With r²SCAN+rVV10, we obtain for Eu-doped tetragonal (P42/nmc) Hf0.5Zr0.5O2 with Eu on 6.25% of cation sites and compensating vacancies on 1.56% of O sites (no applied stress, one SQS realization with cell contents Hf15Zr15Eu2O63) an average Bader charge of Eu of 2.23 e, an average Bader charge of Hf of 2.73 e, an average Bader charge of Zr of 2.69 e and an average Bader charge of O of -1.36 e.